First-principles data

compound, symmetry, system, observed, method, remark, result
Ag2PtO4, C2/m, -, -, r²SCAN, -, mean Bader basin volume (Ag) 16.9 Å³; mean Bader basin volume (Pt) 11.8 Å³; mean Bader basin volume (O) 11.2 Å³
KLi2CeBr6, R3, -, -, r²SCAN+U, -, mean Bader basin volume (K) 21.9 Å³; mean Bader basin volume (Li) 4.2 Å³; mean Bader basin volume (Ce) 21.7 Å³; mean Bader basin volume (Br) 41.7 Å³
Tl2PbPu3O12, C2, -, -, r²SCAN, -, hole mass (along b) 3.8 m_e; hole mass (along c) 14 m_e
Na3AmBr6, R3, -, -, r²SCAN+rVV10, -, volume 30.7 Å³/atom
MgHgS2, P-4m2, -, -, r²SCAN + spin-orbit coupling, -, valence spin splitting 12 meV; valence spin splitting coefficient α 0.21 eV Å; conduction spin splitting 0.00 meV; conduction spin splitting coefficient α 0.10 eV Å
C3H5ClCu2N4S, C2/c, -, -, r²SCAN+rVV10, -, "electrons per atom (filled shells, H 1s) 0.7; band centre from the valence band top (filled shells, H 1s) -6.07 eV; electrons per atom (filled shells, S 3p) 3.9; band centre from the valence band top (filled shells, S 3p) -4.86 eV; electrons per atom (filled shells, Cl 3p) 5.6; band centre from the valence band top (filled shells, Cl 3p) -4.00 eV"
SrCoF6, R-3, -, -, r²SCAN+U, -, electron density of states mass 4.6 m_e; effective density of conduction states at 300 K 2.4e+20 per cm³; distance to the next conduction band of its spin 1.20 eV; distance to the conduction bottom of the other spin 0.56 eV; hole mass 6.3 m_e; hole density of states mass 7.8 m_e
SrCaPd2, P4/mmm, -, -, r²SCAN, -, permittivity at 633 nm (ε1) -11; permittivity at 633 nm (ε2) 12
RbK2TiBr6, P1, -, -, r²SCAN+U+rVV10 shifted to the HSE06 gap, -, refractive index at 589 nm (at 64° from a) 1.75; refractive index at 589 nm (at 21° from c) 1.76; refractive index at 589 nm (at 26° from b) 1.77
Ge5Te6, C2/m, -, -, r²SCAN+rVV10, -, elastic constant (C44) 20.8 GPa; elastic constant (C55) 23.3 GPa; elastic constant (C66) 17.5 GPa; elastic constant (C15) -10.5 GPa; elastic constant (C25) 1.8 GPa; elastic constant (C35) -5.5 GPa
RhVO4, Pnc2, -, -, r²SCAN, -, distance to the next valence band 0.90 eV
BiF3, Pnma, -, "BiF3 (cubic, Fm-3m): refractive index 1.74 (at 589 nm)", r²SCAN shifted to the HSE06 gap, -, refractive index at long wavelengths 1.83; electronic permittivity 3.35; refractive index at 589 nm 1.86; birefringence at long wavelengths 0.052; birefringence at 589 nm 0.051; Abbe number 39
KMnIrP2, I-4m2, -, -, r²SCAN, -, net moment 0.38 μB/atom
Zn3Ga3Sn, P63/mmc, -, -, r²SCAN, -, unscreened plasma energy of free electrons 6.95 eV; least unscreened plasma energy over polarisations 6.36 eV; lowest plasmon 13.21 eV; plasmonic quality −ε1/ε2 at 633 nm 1.5; sunlight absorbed by an opaque piece 16 %; daylight through a 10 nm film 9 %
KInCr2O8, R-3, -, -, HSE, -, theoretical band gap 4.06 eV
AuAlTe2, P42/m, -, -, r²SCAN+rVV10, -, mean Bader charge (Au) -0.26 e; mean Bader charge (Al) 1.98 e; mean Bader charge (Te) -0.86 e
Co2PdPt, P4/nmm, -, -, r²SCAN, -, "sizes of spin moments (with spin-orbit coupling, Pd) 0.30 μB; sizes of spin moments (with spin-orbit coupling, Pt) 0.34 μB; net spin moment (with spin-orbit coupling) 4.67 μB per formula unit"
Mg4NiPd3, R-3m, -, -, r²SCAN, -, mean Bader charge (Mg) 1.58 e; mean Bader charge (Ni) -1.25 e; mean Bader charge (Pd) -1.69 e
C16H10BrN4O3Re, P-1, -, -, r²SCAN+rVV10, -, field gradient Vzz (Re) -29.6 ×10²¹ V/m²; field gradient's asymmetry (Re) 0.53; quadrupole coupling size (Re) 1387 MHz; highest NQR line (Re) 396 MHz; field gradient Vzz (Br) 29.4 ×10²¹ V/m²; field gradient's asymmetry (Br) 0.15
Rb2KIrBr6, Fm-3m, -, -, HSE, -, theoretical least direct gap 3.06 eV; theoretical band gap with spin-orbit coupling 2.84 eV; theoretical least direct gap with spin-orbit coupling 2.84 eV
FrGdCdTe3, Cmcm, -, -, r²SCAN+rVV10, -, field gradient Vzz (Cd) -5.21 ×10²¹ V/m²; field gradient's asymmetry (Cd) 0.31
TiIr4Zn2Ga, P4/mmm, -, -, r²SCAN, -, states at the Fermi level per eV per atom of its element (Ti 3d) 0.25; states at the Fermi level per eV per atom of its element (Ir 5d) 0.20; states at the Fermi level per eV per atom of its element (Zn 3d) 0.009; states at the Fermi level per eV per atom of its element (Ga 4s) 0.010; states at the Fermi level per eV per atom of its element (Ga 4p) 0.064
Cs2UNpS4, P2/m, -, -, r²SCAN+rVV10, -, theoretical band gap 0.00 eV
La2Rh6B, Fm-3m, -, -, r²SCAN, "metallic, and in good metals electrons carry most of the heat", bulk over shear modulus 2.70; longitudinal sound speed 4.86 km/s; transverse sound speed 2.42 km/s; mean sound speed 2.72 km/s; Debye temperature 320 K; minimum lattice thermal conductivity 0.84 W/(m K)
CePt2Sn, P63/mmc, 119Sn Mössbauer spectrum, -, r²SCAN, -, isomer shift against CaSnO3 or SnO2 (Sn) 1.59 mm/s; quadrupole splitting (Sn) -1.00 mm/s; field gradient Vzz (Sn) 12.1 ×10²¹ V/m²; field gradient's asymmetry (Sn) 0.00
KBeAs, P-6m2, -, -, HSE, -, theoretical least direct gap 1.81 eV; theoretical band gap with spin-orbit coupling 1.61 eV
Rb2CdU2Se6, C2/m, -, -, r²SCAN+rVV10, -, plasma frequency 0.35 eV; rms Fermi velocity 0.94 ×10⁵ m/s; resistivity times mean free path 418 ×10⁻¹⁶ Ω m²; lowest plasma frequency 0.02 eV; highest plasma frequency 0.50 eV; resistivity times mean free path along best axis 210 ×10⁻¹⁶ Ω m²
CsInHfF6, P312, -, -, r²SCAN shifted to the HSE06 gap, -, refractive index at long wavelengths 1.54; electronic permittivity 2.38; refractive index at 589 nm 1.57; birefringence at long wavelengths 0.011; birefringence at 589 nm 0.005; Abbe number 29
PoO(SeO3), Ima2, -, -, r²SCAN, -, "electrons per atom (filled shells, Po 6p) 1.6; band centre from the valence band top (filled shells, Po 6p) -4.55 eV; electrons per atom (filled shells, Se 4p) 2.1; band centre from the valence band top (filled shells, Se 4p) -4.76 eV; electrons per atom (filled shells, O 2p) 4.9; band centre from the valence band top (filled shells, O 2p) -2.61 eV"
Tl2NpO4, I4/mmm, -, -, r²SCAN, -, electron density of states mass 5.6 m_e; effective density of conduction states at 300 K 3.3e+20 per cm³; distance to the next conduction band of its spin 0.00 eV; hole mass 45 m_e; hole density of states mass 21 m_e; effective density of valence states at 300 K 2.5e+21 per cm³
Ti3Ni3Rh, P63/m, -, -, r²SCAN, -, nearest neighbours (Ti–Ni) 2.40 Å; nearest neighbours (Ti–Rh) 2.72 Å
Cs2VIBr5, I4mm, -, -, r²SCAN+U+rVV10 shifted to the HSE06 gap, -, refractive index at long wavelengths 2.16; electronic permittivity 4.68; refractive index at 589 nm 2.35; birefringence at long wavelengths 0.041; birefringence at 589 nm 0.354; onset of direct absorption at 1 per μm 1.41 eV